Calculated properties

Formula  Symmetry  Theory  Remark  Energy of mixing from Cd2SnSe4 and Cd2SnS4 in the I-42m structure [meV/atom]
ordered Cd₂SnSe₀.₅S₃.₅  Pm  optPBE-vdW  doubtful: it includes the strain energy of another functional's geometry  1.389